Simulation summary

According to GGA-PBEsol, the (0 0 1) surface plane of orthorhombic Nb₂TiGe₆ [C222] (slab thickness = 20.3 Å) has an average DOS within approximately ±0.2 eV of the Fermi level of 0.602 states/eV per atom.
According to GGA-PBEsol, the (010) surface of Fe6PdNi5 [Cmmm] (10.6 Å film) has an average nearest-neighbor distance of 2.442 Å, a slab thickness d between the centres of the outermost atoms of 8.838 Å and a minimum nearest-neighbour distance of 2.390 Å.
As measured, undoped Zr3N4 (cubic (c-Zr3N4), I-43d) has a band gap of 1.6 eV. At the HSE level, a Sn-on-Zr substitution in c-Zr₃N₄ [I4̄3d] (1 out of 12) shows a calculated maximum gap around the Fermi energy of 1.901 eV and a calculated ε(lowest unoccupied) − ε(highest occupied) of 1.901 eV.
According to MACE-MPA-0 (machine-learned potential), rhombohedral WIr₃ZrHf [R3m] has a θ_D^el of 318.6 K.
According to GGA-PBEsol, the (112̄0) surface plane of rhombohedral Zn₄CdSe₄Te [R3m] (slab thickness = 8.2 Å) has an electron affinity of 3.9 eV.
According to r²SCAN+rVV10, the (1 0 0) surface plane of orthorhombic ZnSrOTe [Cmc2₁] (slab thickness = 8.5 Å) (remark: doubtful: it includes the strain energy of another functional's geometry) has a specific surface energy of 0.6 J/m2.
According to MACE-MPA-0 (machine-learned potential), orthorhombic CdSr₂O₃ [Immm] has a modulus of rigidity (Hill average) of 38.71 GPa, an isotropic Young's modulus in the Voigt–Reuss–Hill (VRH) scheme of 99.77 GPa, an isotropic Poisson ratio (VRH) of 0.289, a polycrystalline longitudinal sound velocity of 4.869 km/s, a polycrystalline shear wave velocity of 2.654 km/s and a θ_D^el of 343.4 K.
According to HSE, the (1 0 0) surface plane of orthorhombic InMg₂Ca₈ [Imm2] (slab thickness = 8.2 Å) has an average DOS within approximately ±0.2 eV of the Fermi level of 0.765 states/eV per atom.
At the PET-OMat-S (machine-learned potential) level, Au3CuIn [P21/c] shows a formation energy from the elements of -0.1 eV per atom.
At the PET-OMat-S (machine-learned potential) level, the (1 1 0) surface plane of tetragonal GaGe₂Bi [I4̄2d] (slab thickness = 8.5 Å) shows a specific surface energy of 0.5 J/m2.
At the HSE level, the (1 1 0) surface plane of orthorhombic GaZr₂Y [Cmcm] (slab thickness = 12.5 Å) shows a work function φ of 3.0 eV.
At the GGA-PBEsol level, a neutral As vacancy in VPd5As [P4/mmm] (28-atom cell) shows an average DOS within approximately ±0.4 eV of the Fermi level of 0.696 states/eV per atom, a spin polarization near E_F of 63.23 %, a total spin magnetic moment of the cell of 4.71 μB and a highest spin moment of any atom of 1.266 μB.
According to HSE06+D3, BiScTe3 [R3m] has a V/N of 31 Å³/atom.
According to MGGAC, monoclinic Ga₂In₃P₂As₃ [Cm] has a calculated electronic band gap of 1.0 eV.
At the r²SCAN level, orthorhombic Hg₃CdSTe₃ [Pmm2] shows a V/N of 33 Å³/atom.
At the SOGGA level, tetragonal Zr₅C₂N₃ [I4/mmm] (remark: doubtful: it includes the strain energy of another functional's geometry) shows a formation energy from the elements of -1.6 eV per atom.
According to HSE, a neutral Mo-on-Ti antisite in orthorhombic TaMo₂TiSi₄ [Pmm2] (calculated in a cell of 32 atoms) has an average DOS within approximately ±0.4 eV of the Fermi level of 0.376 states/eV per atom.
According to HSE, a neutral N vacancy in rhombohedral CdKN₃O₆ [R3] (calculated in a cell of 33 atoms) has an avg. 1NN radial relaxation around the defect (+ outward, − inward) of -0.601 Å and a maximum atomic displacement in the host lattice of 0.971 Å.
At the r²SCAN level, tetragonal AgAu₄Pd₄ [I4/mmm] shows an average DOS within approximately ±0.2 eV of the Fermi level of 0.522 states/eV per atom.
According to GGA-PBEsol, monoclinic WV₂Si₃Ge₃ [C2] has an average DOS within approximately ±0.4 eV of the Fermi level of 0.439 states/eV per atom and an enthalpy of mixing ΔH_mix from the C222 end members V₂WSi₆ and V₂WGe₆ of 30.51 meV/atom.
According to HSE, the (010) surface of Ba5ZnIn2 [Pbam] (21.2 Å film) (remark: doubtful: it includes the strain energy of another functional's geometry) has a specific surface energy of 0.3 J/m2.
At the PET-OMat-S (machine-learned potential) level, BaMg2Zn2Ge2 [R-3m] shows a V/N of 22 Å³/atom.
At the r²SCAN+D3(BJ)-ATM level, the (100) surface of Cd2SSe [Pmmn] (3.9 Å film) shows an ionisation energy of 5.5 eV.
According to GGA-PBEsol, tetragonal Mg₄S₂SeTe [P4mm] has a V/N of 20 Å³/atom.